Simulation summary

Formula	System	Theory	Remark	Lattice thermal conductivity κL at 300 K with the defect modeled as a massless force-constant perturbation [W/mK]
zinc-blende BP	point defect Al_i, 1 × 10²⁰ cm⁻³ defects in the +2 charge state, 1 unpaired electron each, excluding scattering by free carriers	r²SCAN + T-matrix and Boltzmann transport	this method missed its lab check on dopants that give free carriers; leaves out scattering by the defect's spin or reorientation; the force constants are rough; sensitive to a small gap between the defect's levels	277